Calculated properties

- MnTmSi(101) slab [Pnma]: r²SCAN specific surface energy 1.44 J/m2
- CaBaP4O12(10-2) slab [P21/c]: r²SCAN+rVV10 specific surface energy 0.71 J/m2
- Zr8Bi [Cmcm], (041) surface: r²SCAN specific surface energy 1.58 J/m2
- TiNdGe(001) slab [P4/nmm]: PBEsol specific surface energy 0.64 J/m2
- Al5Cu6(111) slab [Cm]: r²SCAN specific surface energy 1.17 J/m2
- chalcopyrite SnZnAs2(213) slab: r²SCAN specific surface energy 0.78 J/m2
- Be(OH)2 [P212121], (011) surface: r²SCAN+rVV10 specific surface energy 0.75 J/m2
- Zn4RbAs3(103) slab [P4/mmm]: r²SCAN specific surface energy 0.35 J/m2
- Mo2CaO4(211) slab [Fd-3m]: r²SCAN+U (remark: may be polar) specific surface energy 1.62 J/m2
- Sn3ZnZr5(0001) slab [P63/mcm]: r²SCAN specific surface energy 1.64 J/m2
- Sc4FeAl3 [Im-3m], (110) surface: r²SCAN specific surface energy 1.41 J/m2
- SnTiSb(111) slab [Fddd]: r²SCAN specific surface energy 0.95 J/m2
- Ag2I3Cl [P-1], (100) surface: r²SCAN+rVV10 specific surface energy 0.25 J/m2
- A15 Mo3Ge(221) slab [Pm-3n]: r²SCAN specific surface energy 2.76 J/m2
- TaMn2Pt9 [P4/mmm], (113) surface: r²SCAN specific surface energy 1.76 J/m2
- Al3NiZr2(11-23) slab [R-3m], nonmagnetic calculation: PBEsol specific surface energy 1.96 J/m2
- YKTe2(0001) slab [R-3m]: r²SCAN+rVV10 specific surface energy 0.52 J/m2
- AlFe(101) slab [P4/mmm]: r²SCAN specific surface energy 1.65 J/m2
- NbIrSr2O6(201) slab [C2/m]: r²SCAN specific surface energy 1.52 J/m2
- Ga2Co5Fe(114) slab [I4/mmm]: r²SCAN specific surface energy 2.00 J/m2
- Bi2Ge3Se6(0001) slab [R-3m]: r²SCAN+rVV10 specific surface energy 0.15 J/m2
- Sn4TeSe3 [Pm], (001) surface: r²SCAN+rVV10 specific surface energy 0.26 J/m2
- InPtTi6(111) slab [Fm-3m]: r²SCAN specific surface energy 1.75 J/m2
- MoHfO4(111) slab [P2/c]: r²SCAN specific surface energy 1.25 J/m2